[r2SCAN (VASP, free layers: 2, k points: 12, layers: 4)] O/Pt(111) at -2.2% strain: O adsorption energy at 1/4 ML = -0.941 eV, O adsorption energy from 1/4 to 1/2 ML = -0.505 eV, O adsorption energy from 1/2 to 1 ML = 1.19 eV, change in work function at 1/4 ML = 0.061 eV
[PET-MAD (a learned potential)] oxygen on W(110) at +3% strain: O adsorption energy at 1/4 ML = -4.92 eV, O adsorption energy from 1/4 to 1/2 ML = -5.03 eV, O adsorption energy from 1/2 to 1 ML = -4.44 eV, upright O vibration at 1/4 ML = 477 cm⁻¹
[BEEF-vdW (Quantum ESPRESSO)] O/Hf(0001) at -3% strain: O adsorption energy at 1/4 ML = -5.74 eV, O adsorption energy from 1/4 to 1/2 ML = -5.58 eV, O adsorption energy from 1/2 to 1 ML = -5.01 eV, upright O vibration at 1/4 ML = 442 cm⁻¹
[the mean of r2SCAN and BEEF-vdW] O/Tc(0001) at -3% strain: O adsorption energy at 1/4 ML = -3.42 eV, O adsorption energy from 1/4 to 1/2 ML = -3.14 eV, O adsorption energy from 1/2 to 1 ML = -2.61 eV, change in work function at 1/4 ML = 0.41 eV, upright O vibration at 1/4 ML = 535 cm⁻¹, energy of swapping the top two layers under oxygen = 0.00 eV/atom
[r2SCAN (VASP)] oxygen on Ag(111) at +1% strain: O adsorption energy at 1/4 ML = -0.477 eV, change in work function at 1/4 ML = 1.2 eV
[HSE06 (our DFT code, free layers: 2, k points: 12, layers: 4)] oxygen on Al(111) at -2.5% strain: O adsorption energy at 1/4 ML = -4.34 eV, O adsorption energy from 1/4 to 1/2 ML = -4.46 eV, O adsorption energy from 1/2 to 1 ML = -4.87 eV, change in work function at 1/4 ML = -0.06 eV
[RPA (GPAW, cutoff ev: 380, free layers: 2, layers: 5)] oxygen on a monolayer of Pt on Ir on Pt(111) at +0.5% strain: O adsorption energy at 1/4 ML = -1.21 eV, O adsorption energy from 1/4 to 1/2 ML = -0.642 eV, O adsorption energy from 1/2 to 1 ML = 0.256 eV
[PET-MAD (a learned potential)] oxygen adsorbed on -3%-strained Pt(111) with a subsurface Cu layer: O adsorption energy at 1/4 ML = -1.56 eV, O adsorption energy from 1/4 to 1/2 ML = -0.738 eV, O adsorption energy from 1/2 to 1 ML = 0.397 eV, upright O vibration at 1/4 ML = 479 cm⁻¹
[the mean of r2SCAN and BEEF-vdW] O/Re(0001) at +1% strain: O adsorption energy at 1/4 ML = -3.63 eV, O adsorption energy from 1/4 to 1/2 ML = -3.49 eV, change in work function at 1/4 ML = 0.11 eV, upright O vibration at 1/4 ML = 529 cm⁻¹, energy of swapping the top two layers under oxygen = 0.00 eV/atom
[HSE06 (our DFT code)] oxygen on Cu(111) at +3% strain: O adsorption energy at 1/4 ML = -1.21 eV, O adsorption energy from 1/4 to 1/2 ML = -0.0545 eV, O adsorption energy from 1/2 to 1 ML = 1.50 eV, change in work function at 1/4 ML = 1.22 eV
[the mean of r2SCAN and BEEF-vdW] O/Pd(111) at -2.2% strain: O adsorption energy at 1/4 ML = -1.24 eV, O adsorption energy from 1/4 to 1/2 ML = -0.414 eV, O adsorption energy from 1/2 to 1 ML = 0.961 eV, upright O vibration at 1/4 ML = 463 cm⁻¹, energy of swapping the top two layers under oxygen = 0.00 eV/atom
[HSE06 (our DFT code)] O/Ti(0001) at -4.8% strain: O adsorption energy at 1/4 ML = -6.49 eV, change in work function at 1/4 ML = -0.17 eV
[BEEF-vdW (VASP, free layers: 2, k points: 12, layers: 4)] oxygen on Rh(111): O adsorption energy at 1/4 ML = -1.78 eV, upright O vibration at 1/4 ML = 452 cm⁻¹